Calculated properties

DFT-r2SCAN run on Al-substituted Σ27 (1 -4 1)/(-11 -4 5) asymmetric boundary (Ni site, θ = 35.4°) of CsCl-type NiAl, minimum-energy configuration among those tested, 3.83 antisite atoms/nm² (remark: not checked against measurements) finished: segregation energy from a substitutional site in bulk NiAl (negative if bound) (mean per antisite atom) = -1.43 eV
RPBE run on Cl substituting for Ni at the metastable form of the coincidence interface of NiAl(110) with N-terminated wurtzite AlN(000-1), 0.93 nm² of interface per solute atom, surface cell ratio 8:11, relative rotation 12.4°, residual AlN strain 3.7% / -2.7% (remark: not checked against measurements; an idealized interface, with no sites tried inside the AlN; the clean interface may be only metastable; the solute relaxes over 1 Å off that site) finished: segregation energy from a substitutional site in bulk NiAl (negative if bound) (most stable site) = -2.97 eV
DFT-PBEsol run on substitutional Cl on the Al site at the NiAl(110)/Ru(0001) coincidence interface, 0.93 nm² of interface per solute atom, supercell with 8:15 surface cells, rotation angle 30°, in-plane strains in Ru of -0.2% and -2.2% (remark: not checked against measurements; an idealized interface, with no sites tried inside the Ru) finished: segregation energy from a substitutional site in bulk NiAl (negative if bound) (most stable site) = -0.65 eV
DFT-r2SCAN run on substitutional Al on Ni sites at the NiAl(110)/3C-SiC(111) interface (Si-terminated SiC), interface supercell with 10:14 surface cells, twist 10.9°, SiC strain components 1.4% and -0.6%, 1 antisite atom per 1.16 nm² (remark: not checked against measurements; an idealized interface, with no sites tried inside the SiC) finished: segregation energy from a substitutional site in bulk NiAl (negative if bound) (most stable site) = -0.66 eV